r²SCAN shifted to the HSE06 gap run on monoclinic NdDy₃S₆ in No. 11 finished: refractive index in the long-wavelength limit = 2.50, clamped-ion dielectric permittivity ε(∞) = 6.26, refractive index at 589 nm = 2.68, optical birefringence (λ → ∞) = 0.027, optical anisotropy Δn (589 nm) = 0.039, direct absorption onset at α = 1 μm⁻¹ = 2.45 eV
r²SCAN+U run on MgAl2VO6 in P1 finished: modulus of rigidity = 118 GPa, Young modulus = 300 GPa, Poisson's ratio σ = 0.27, theoretical density = 4.07 g/cm³, bulk modulus (K) = 215 GPa, AU = 0.26
r2SCAN run on trigonal ZrMn₂C₂ in No. 164 finished: Bader partial charge averaged over Zr sites = 1.79 e, Bader partial charge averaged over Mn sites = 0.76 e, Bader partial charge averaged over C sites = -1.65 e
r²SCAN+rVV10 run on monoclinic C₁₂H₂₀Cl₂N₂O₂Pd in No. 4 finished: N 2p PDOS per atom integrated over occupied states = 3.5, centre of gravity of the occupied N 2p states with respect to the top of the valence band = -4.99 eV, H 1s PDOS per atom integrated over occupied states = 0.7, centre of gravity of the occupied H 1s states with respect to the top of the valence band = -4.90 eV, Pd 4d PDOS per atom integrated over occupied states = 8.7, centre of gravity of the occupied Pd 4d states with respect to the top of the valence band = -1.62 eV
r²SCAN+SOC run on orthorhombic La₂CuGaS₅ in No. 36 finished: spin splitting of the valence band = 0.00 meV, coefficient α of the SOC-induced valence-band spin splitting = 0.12 eV Å, conduction band spin-splitting energy = 0.00 meV
r²SCAN+rVV10 run on orthorhombic Ca₂ZnBi₂ in No. 36 finished: formation energy per atom = -0.8 eV per atom
HSE06 run on CaMg3(CO3)4 in R32 finished: theoretical smallest direct band-gap energy Eg,dir = 7.05 eV, theoretical band-gap energy (incl. SOC) = 7.03 eV
r2SCAN run on trigonal ScZr₂N₃ in No. 164 finished: Sc 3d PDOS per atom integrated over occupied states = 1.5, occupied Sc 3d band center relative to the Fermi level = -4.11 eV, Zr 4d PDOS per atom integrated over occupied states = 2.4, occupied Zr 4d band center relative to the Fermi level = -4.35 eV, N 2p PDOS per atom integrated over occupied states = 4.2, occupied N 2p band center relative to the Fermi level = -4.92 eV